First-principles data

HSE06@PBE predicts that wurtzite AlSb (P63mc) (+1% biaxial strain in the (0001) plane, other dimensions held) has a calculated bandgap of 1.37 eV. In experiments on unstrained AlSb (phase not stated), the band gap is 1.6 eV (indirect, approximate absorption edge, optical absorption).
HSE06 hybrid DFT predicts that ScAl3O6 (P-3m1) (at 4 GPa) has a calculated bandgap of 6.02 eV.
HSE06 hybrid DFT gives trigonal TiSiC2 (P3m1) (ε_biax = -2.4% in the (0001) plane) a calculated bandgap of 1.46 eV.
HSE06@PBE gives antifluorite lithium telluride (P = 6 GPa) a calculated bandgap of 2.87 eV.